Calculated properties

formula; system; functional; remark; result
InAlP2 (P-4m2) with Sn on 12.5% of the In sites (1.4×10²¹ cm⁻³); ordered alloy, periodic array of neutral dopants, at the undoped r2SCAN lattice, no spin-orbit coupling; LAK on r2SCAN geometries; "not checked against measurements; its carriers are neither clearly free nor bound"; "energy of the conduction valley at 0.21 of the way from Γ to Z relative to the band edge in the undoped host 0.137 eV; shift on doping of the conduction valley located 0.21 of the way from Γ to Z relative to the conduction band minimum -0.007 eV; energy of the conduction valley at R relative to the band edge in the undoped host 0.324 eV"
Cd-doped InAlP2 (P-4m2, 6.25% of Al sites substituted, 6.8×10²⁰ cm⁻³); long-range-ordered alloy, regularly spaced neutral dopants, constrained to the pristine r2SCAN cell, no SO coupling; r2SCAN meta-GGA; not checked against measurements; "energy of the conduction valley at 0.21 of the way from Γ to Z relative to the band edge in the undoped host 0.133 eV; shift on doping of the conduction valley located 0.21 of the way from Γ to Z relative to the conduction band minimum -0.016 eV; energy of the conduction valley at R relative to the band edge in the undoped host 0.264 eV; doping-induced change in the R conduction-valley energy relative to the CBM -0.029 eV"
P-4m2 InAlP2 doped with 6.8×10^20 cm^-3 Si on P sites (3.12% substitution); long-range-ordered alloy, regularly spaced neutral dopants, constrained to the pristine r2SCAN cell, no SO coupling; TASK on r2SCAN geometries; "not checked against measurements; its carriers are neither clearly free nor bound"; "energy of the conduction valley at 0.21 of the way from Γ to Z relative to the band edge in the undoped host 0.108 eV; shift on doping of the conduction valley located 0.21 of the way from Γ to Z relative to the conduction band minimum 0.002 eV; energy of the conduction valley at R relative to the band edge in the undoped host 0.103 eV; doping-induced change in the R conduction-valley energy relative to the CBM 0.011 eV"